Calculated properties

r2SCAN+U+rVV10 run on monoclinic NiMn2Cl6 (P2/m, no. 10) finished: mass per unit volume = 3.33 g cm⁻³, energy relative to the most stable decomposition products = 31 meV atom⁻¹
r2SCANh run on trigonal Sr2MgH6 (P-3m1, no. 164) finished: enthalpy of formation = -0.55 eV per atom
r2SCAN+rVV10 run on monoclinic Ba3P14 (C2/m, no. 12) finished: calculated minimum direct energy gap = 1.46 eV
r2SCAN meta-GGA run on monoclinic MnTcO4 (P2/c, no. 13) finished: largest atom-resolved magnetic moment = 2.43 μB, J_s = 0.00 T
PBE force theorem, Monte Carlo run on CoTeSe (Pmn21), transition: Curie finished: Curie temperature from the magnetic force theorem = 184 K
r2SCAN meta-GGA run on marcasite-type manganese diantimonide (Pnnm, no. 58) finished: modulus of rigidity (G) = 31 GPa, Young's modulus = 78 GPa
r2SCAN+rVV10 run on trigonal NiMn2I2 (P-3m1, no. 164) finished: cell volume per atom = 23.7 Å3/atom
PBEsol+U run on CsCoBr3 (P63/mmc) finished: static k value = 8.8
DFT (PBE) run on orthorhombic bismuth thioiodide (BiSI) (Pnma, no. 62) finished: magnetization M = 0.00 μB per atom
r2SCAN+U+rVV10 run on LiFeCl4 (P21/c) finished: magnetization M = 0.00 μB per atom
HSE06 hybrid DFT run on LiNO2 (Imm2) finished: calculated minimum direct energy gap = 4.36 eV, mass per unit volume = 2.12 g cm⁻³, energy relative to the most stable decomposition products = 133 meV atom⁻¹
PET-MAD, harmonic (on a structure that the potential relaxed and DFT didn't) run on cubic perovskite cesium cadmium tribromide finished: lowest Γ-point optical phonon frequency from a machine-learned potential (negative if imaginary) = 38 cm-1, highest Γ-point phonon frequency without LO-TO splitting (machine-learning potential) = 148 cm-1, lowest cell-doubling zone-boundary phonon frequency (MLIP, imaginary modes shown as negative) = -36 cm-1, most negative phonon frequency (MLIP, 0 if no imaginary modes) = -36 cm-1, MLIP maximum phonon frequency = 183 cm-1, octahedral tilt mode frequency (machine-learned potential, negative if imaginary) = -36 cm-1